[RPBE] diffusion of the W self-interstitial along the coincidence interface of tetragonal WSi2(110) with Ta-terminated WC-type TaN(0001), 4:9 lattice match, 0.2° rotation, strains of 3.1% and 2.3% in TaN (remark: the same calculation in r2SCAN missed its lab check; an idealized interface; may depend on the cell's width; the defect's lowest form includes an antisite, and might come apart): segregation energy from the same defect in bulk WSi2 (negative if bound) = -4.30 eV